Task: estimate the DFT-HSE06 result for interstitial Cu in cubic La2O3 (Ia-3).
Answer: distance from the Cu atom to its nearest neighbour, O (charge +3) 1.87 Å, distance from the Cu atom to its nearest neighbour, O (charge +2) 1.85 Å, distance from the Cu atom to its nearest neighbour, O (charge +1) 1.95 Å and distance from the Cu atom to its nearest neighbour, O (charge -1) 2.69 Å

Task: estimate the DFT-HSE06 result for Cu on the Ce site in fluorite ceria (remark: this charge state isn't settled).
Answer: distance from the Cu atom to its nearest neighbour, O (charge +1) 1.95 Å, displacement of the Cu atom from the lattice site (charge +1) 1.04 Å, distance from the Cu atom to its nearest neighbour, O (charge -1) 1.83 Å, displacement of the Cu atom from the lattice site (charge -1) 1.17 Å, distance from the Cu atom to its nearest neighbour, O (charge -2) 1.95 Å and displacement of the Cu atom from the lattice site (charge -2) 1.06 Å

Q: What does DFT-HSE06 give for a Cu interstitial in body-centered tetragonal niobium dioxide (I41/a, no. 88) (remark: this charge state isn't settled)?
A: The distance from the Cu atom to its nearest neighbour, O (charge +3) is 1.96 Å, the distance from the Cu atom to its nearest neighbour, O (charge +2) is 1.94 Å and the distance from the Cu atom to its nearest neighbour, O (charge -1) is 1.96 Å.